DFT results

| Formula | Symmetry | Case | Method | Remark | Surface energy [J/m2] |
|---|---|---|---|---|---|
| Mg2LaZn2Sn2 | R-3m | (11-20) surface, 7.0 Å film | DFT (PBEsol) | - | 0.7 |
| Pd2Au3In8 | Cmmm | (100) surface, 9.2 Å film | DFT (LDA) | - | 0.9 |
| Ti4InGeC2 | P-6m2 | (11-20) surface, 7.7 Å film | N12 | doubtful: it includes the strain energy of another functional's geometry | 2.4 |
| (101) Cu3Ag2 surface | P4/mmm, tetragonal | 8.3 Å film | hybrid DFT (HSE06) | doubtful: it includes the strain energy of another functional's geometry | 1.2 |
| (11-20) TlScGeCl6 surface | P312, trigonal | 10.0 Å film | DFT (LDA) | doubtful: it includes the strain energy of another functional's geometry | 0.3 |
| (11-20) Pd5Ir surface | P-6m2, hexagonal | 4.1 Å film | r2SCAN+SOC | doubtful: it includes the strain energy of another functional's geometry | 1.9 |
| (100) CaB2C2 surface | I4/mcm, tetragonal | 10.7 Å film | DFT (r2SCAN) | - | 2.4 |
| (100) Ga2NbTa2 surface | P4/mbm, tetragonal | 10.3 Å film | DFT (PBEsol) | - | 2.9 |
| (010) Hg2CdS2Se surface | Cmc21, orthorhombic | 10.9 Å film | PET-MAD-S 1.6 (machine-learned potential) | - | 0.2 |
| In2GaAlTe4 | I-42m | (100) surface, 16.6 Å film | hybrid DFT (HSE06) | doubtful: the cells may differ in a second way, such as a distortion that only some of them made, so their differences needn't come from the stated change | 0.1 |
| (110) Mn4CrNb5 surface | P4/mmm, tetragonal | 6.4 Å film | PET-OMat-S (machine-learned potential) | - | 2.4 |
| (110) Al4Pt2RhRu surface | P4mm, tetragonal | 4.3 Å film | r2SCAN+SOC | doubtful: it includes the strain energy of another functional's geometry | 1.8 |
| NaCdSbS3 | C2/c | (110) surface, 8.5 Å film | DFT (r2SCAN) | - | 0.4 |
| (010) AlVO3 surface | P21/m, monoclinic | 12.2 Å film | DFT (r2SCAN) | not the ground state | 1.6 |
| (100) AuTlI6 surface | C2/m, monoclinic | 7.2 Å film | DFT (LDA) | - | 0.3 |
| (010) Al3InP4 surface | Cm, monoclinic | 7.9 Å film | DFT (PBEsol) | - | 0.8 |
| K2Ag2GeS4 | Fddd | (001) surface, 20.7 Å film | PET-MAD-S 1.6 (machine-learned potential) | - | 0.2 |
| (11-20) Al3GaInSb5 surface | R3m, rhombohedral | 6.6 Å film | HISS | doubtful: it includes the strain energy of another functional's geometry | 0.6 |
| (10-11) Sn2Mg2Ca2Ba surface | R-3m, rhombohedral | 4.3 Å film | HISS | doubtful: it includes the strain energy of another functional's geometry | 0.8 |
| (100) TlFe2S2 surface | I4/mmm, tetragonal | 7.3 Å film | DFT (PBEsol) | - | 0.9 |
| (11-20) NiPd2Co4 surface | R3m, rhombohedral | 6.4 Å film | DFT (r2SCAN) | - | 1.9 |
| (11-20) Zn2MgSrSi2 surface | P-3m1, trigonal | 8.4 Å film | hybrid DFT (HSE06) | doubtful: it includes the strain energy of another functional's geometry | 0.7 |
| (11-20) CsO3Br surface | R3m, rhombohedral | 9.7 Å film | DFT (r2SCAN) | - | 0.2 |
| RhZn2Ga | P63/mmc | (0001) surface, 15.8 Å film | PET-OMat-S (machine-learned potential) | - | 0.9 |
| (010) InAgMg2Se4 surface | Cm, monoclinic | 6.4 Å film | DFT (r2SCAN) | - | 0.4 |
| (100) In3Ti4Hf2 surface | C2/m, monoclinic | 6.9 Å film | HSEsol | doubtful: it includes the strain energy of another functional's geometry | 1.9 |
| (010) TaTi2Hf3N6 surface | C2/m, monoclinic | 9.3 Å film | PET-MAD-S 1.6 (machine-learned potential) | - | 2.8 |
| RhO2 (rhodium dioxide) | Pa-3, cubic | (110) slab, 6.8 Å film | DFT (r2SCAN) | - | 1.9 |
| (10-10) Sn3Pt2RhLa3 surface | P-62m, hexagonal | 13.1 Å film | DFT (PBEsol) | - | 1.2 |
| HfNb2P | Cmcm | (010) surface, 4.9 Å film | TM | doubtful: it includes the strain energy of another functional's geometry | 2.6 |
| (100) Pt4Rh3Ru2 surface | C2/m, monoclinic | 10.9 Å film | DFT (PBEsol) | - | 3.1 |
| (11-20) GaIn4As3Sb2 surface | R3m, rhombohedral | 6.6 Å film | DFT (PBEsol) | - | 0.5 |